* Ag₂Al₂TeSe₃(001) surface (space group C2): band alignment in G0W0 (on r²SCAN's bands) (remark: from the mean of two faces 0.3 eV apart) G0W0 ionization potential 6.67 eV, one-shot GW electron affinity at the most stable facet 4.18 eV
* rutile TiO2 (space group P42/mnm), ion: O, by: vacancy, directions: 1: HSE06 (on a learned potential's structures, which DFT didn't relax again where its forces were small, with any size correction from that potential's own relaxations, and in HSE06's lattice) activation energy for oxygen migration by the vacancy mechanism along the most favourable path, calculated with HSE06 1.12 eV
* NaNbSe₂(0001) surface (space group P6₃/mmc): r²SCAN+rVV10 (remark: may be polar) surface energy γ 1.07 J m⁻²
* Be₂GeSiN₄(102) surface (space group I4̄): r2SCAN meta-GGA (remark: may be polar) surface energy γ 2.64 J m⁻²
* NaAgMgSnO₄ (space group P2₁/c), Pd substituting for Ag (Pd_Ag): the study of a defect (r²SCAN+rVV10, along one configuration coordinate) RT width of the acceptor PL band 0.35 eV, total Huang-Rhys (HR) factor of the defect centre 3.8
* CsV₆Sb₆ (space group C2/m): r²SCAN+rVV10 formation enthalpy -0.33 eV/atom
* Pt₃Ag₂Au₄(001) surface (space group Cm): PET-MAD, on structures that it relaxed and DFT didn't (remark: on the PtAgAu side of (001), next to Pt) E_a(H₂O(g) dissociative adsorption, MLIP//MLIP) 0.49 eV, MLIP activation barrier E_a for dissociation of adsorbed H₂O at MLIP-optimized geometries 0.73 eV, transition-state energy E_TS for dissociative adsorption of H₂O (ML force field for both relaxation and energies) 0.49 eV
* Hf₂ZrN₄ (space group I4̄2d): r2SCAN meta-GGA formation enthalpy -1.77 eV/atom